{"compound": "gamma-Nb₄N₃", "observed": "a = 4.386, c = 8.683 Å (γ); NbN0.75 (alloy, tetragonal, I4/mmm): density 8.32 g/cm³ (300 K, 42.9 at.% N)", "method": "PBEsol", "volumetric mass density [g/cm3]": 8.429, "average nearest-neighbor distance ⟨dNN⟩ [Å]": 2.155, "lattice parameter a [Å]": 4.359, "c-axis length [Å]": 8.576, "first-shell ⟨d⟩ at the Nb site [Å]": 2.171}
{"compound": "AlAgOSe", "space_group": "R3m, no. 160", "method": "PBE+D3(BJ)", "volumetric mass density [g/cm3]": 5.685, "average nearest-neighbor distance ⟨dNN⟩ [Å]": 2.318, "lattice parameter a [Å]": 2.950, "c-axis length [Å]": 26.73, "average Ag-site bond length (3 nearest neighbors) [Å]": 2.950}
{"compound": "carbon (C)", "space_group": "Fd3̄m, no. 227", "system": "-3% uniaxial strain along [001]", "observed": "unstrained C (diamond, Fd-3m): density 3.5 g/cm³ (CVD)", "method": "PBE", "volumetric mass density [g/cm3]": 3.587, "average nearest-neighbor distance ⟨dNN⟩ [Å]": 1.535, "smallest first-neighbour distance of carbon [Å]": 1.535, "longest C–neighbour distance in the first coordination sphere [Å]": 1.535, "average Poisson strain [%]": 0.371}
{"compound": "SnCaO₂S", "space_group": "P4/mmm, no. 123", "method": "PBEsol", "volumetric mass density [g/cm3]": 4.489, "average nearest-neighbor distance ⟨dNN⟩ [Å]": 2.286, "lattice parameter a [Å]": 4.026, "c-axis length [Å]": 5.086, "average Ca-site bond length (12 nearest neighbors) [Å]": 3.111}
{"compound": "gallium antimonide (GaSb)", "space_group": "Cmcm, no. 63", "observed": "GaSb (F-43m): density 5.619 g/cm³ (single crystal, 293 K)", "method": "PBEsol", "remark": "doubtful", "volumetric mass density [g/cm3]": 7.022}
{"compound": "magnesium cadmium selenide (MgCd₃Se₄)", "space_group": "Amm2, no. 38", "method": "PBE", "volumetric mass density [g/cm3]": 4.839, "average nearest-neighbor distance ⟨dNN⟩ [Å]": 2.642, "lattice parameter a [Å]": 4.354, "b [Å]": 8.695, "c-axis length [Å]": 12.28, "average Se-site bond length (4 nearest neighbors) [Å]": 2.663}
{"compound": "bismuth tantalate (BiTaO₄)", "space_group": "I4₁/amd, no. 141", "observed": "BiTaO4 (phase not stated): density 9.149 g/cm³ (from XRD lattice parameters)", "method": "PBE", "volumetric mass density [g/cm3]": 7.770, "average nearest-neighbor distance ⟨dNN⟩ [Å]": 1.953, "lattice parameter a [Å]": 7.529, "c-axis length [Å]": 6.844, "minimum Bi–neighbor distance d_min [Å]": 2.392}
{"compound": "Cd₂SeTe", "space_group": "P6̄m2, no. 187", "method": "PBEsol", "volumetric mass density [g/cm3]": 7.152, "average nearest-neighbor distance ⟨dNN⟩ [Å]": 2.899, "lattice parameter a [Å]": 4.111, "c-axis length [Å]": 6.845, "average Cd-site bond length (8 nearest neighbors) [Å]": 3.051}
{"compound": "Ge₃C", "space_group": "P6̄m2, no. 187", "method": "PBE", "volumetric mass density [g/cm3]": 5.292, "average nearest-neighbor distance ⟨dNN⟩ [Å]": 2.132, "lattice parameter a [Å]": 3.649, "c-axis length [Å]": 12.51, "average C-site bond length (4 nearest neighbors) [Å]": 2.057}
{"compound": "FeNi₂ intermetallic", "space_group": "Cmmm, no. 65", "observed": "FeNi2 (awaruite, Pm-3m): density 8.1 g/cm³ (natural mineral, specific gravity, minor Co, S and SiO2)", "method": "PBE", "volumetric mass density [g/cm3]": 8.576, "average nearest-neighbor distance ⟨dNN⟩ [Å]": 2.500, "lattice parameter a [Å]": 3.535, "b [Å]": 10.67, "c-axis length [Å]": 3.558}
{"compound": "HfZrPdAl intermetallic", "space_group": "F4̄3m, no. 216", "method": "PBEsol", "volumetric mass density [g/cm3]": 9.360, "average nearest-neighbor distance ⟨dNN⟩ [Å]": 2.853, "lattice parameter a [Å]": 6.589, "average Pd-site bond length (8 nearest neighbors) [Å]": 2.853}
{"compound": "indium gallium antimonide (InGaSb₂)", "space_group": "F4̄3m, no. 216", "method": "PBE", "volumetric mass density [g/cm3]": 5.334, "average nearest-neighbor distance ⟨dNN⟩ [Å]": 2.752, "lattice parameter a [Å]": 12.87}